First-principles data

| Compound | Space group | Functional | E_f [eV per atom] | observed |
|---|---|---|---|---|
| MoPt | Amm2 | r2SCAN | -0.27 | - |
| MnCmO4 | I41/amd | r2SCAN+U | -2.41 | - |
| Ni7Ge | Fm-3m | r2SCAN | -0.10 | - |
| NaLi2TiBr6 | P1 | r2SCAN+U+rVV10 | -1.60 | - |
| Zr₂Pt₉In | P4/mmm, tetragonal | r2SCAN | -0.92 | - |
| La₂Ni₃GaSi₄ | P4̄m2, tetragonal | r2SCAN | -0.75 | - |
| La₂Ir₃Sn | R3̄m, rhombohedral | r2SCAN | -0.72 | - |
| Hf₆NbBi₂ | P6̄2m, hexagonal | r2SCAN | -0.09 | - |
| ZrMnB₄ | Pbam, orthorhombic | r2SCAN | -0.70 | - |
| Ca₃Pd₂Cu | Pnma, orthorhombic | r2SCAN | -0.50 | - |
| EuWF6 | C2/m | r2SCAN+U | -3.25 | - |
| gamma-eucryptite (LiAlSiO₄) | - | r2SCAN | -3.01 | LiAlSiO4 (β-eucryptite): formation enthalpy = -2115 kJ/mol (298 K) |
| NiPdGa2 | P21 | r2SCAN | -0.49 | - |
| FeZr₆N₄ | Cmcm, orthorhombic | r2SCAN | -1.45 | - |
| MnRuRhSi | F4̄3m, cubic | r2SCAN | -0.64 | - |
| Cs2NbI2Br4 | I4/mmm | r2SCAN+rVV10 | -1.45 | - |
| Cu₅GaSe₆ | Fmm2, orthorhombic | r2SCAN | -0.33 | - |
| Zr₆GaTe | I4/mmm, tetragonal | r2SCAN | -0.37 | - |
| Ba₃Rh₂WO₉ | P6₃/mmc, hexagonal | r2SCAN | -2.35 | - |
| La5O4F7 | C2 | r2SCAN | -4.23 | - |
| BiPtTe | P2₁/m, monoclinic | r2SCAN+rVV10 | -0.34 | - |
| AuSn₃As | C2/m, monoclinic | r2SCAN+rVV10 | -0.04 | - |
| CuOsCl₆ | C2/m, monoclinic | r2SCAN+rVV10 | -0.71 | - |
| Ba₃Sr₃Ga₄ | Amm2, orthorhombic | r2SCAN | -0.35 | - |
| Mn₃FeAs₄ | P2/m, monoclinic | r2SCAN | -0.33 | - |
| La2YMg | I4/mmm | r2SCAN | -0.05 | - |
| Mg2FeRh5B2 | P4/mbm | r2SCAN | -0.56 | - |
| Mg2Au3In | P4/mmm | r2SCAN | -0.47 | - |
| Sc6MnP2 | P-62m | r2SCAN | -0.80 | - |
| C4H12CuN8 | P-1 | r2SCAN+rVV10 | 0.01 | - |
| ZrTi₂Ir₂In₃ | Amm2, orthorhombic | r2SCAN | -0.63 | - |
| Ta₁₀Ga₆N | P3̄1m, trigonal | r2SCAN | -0.49 | - |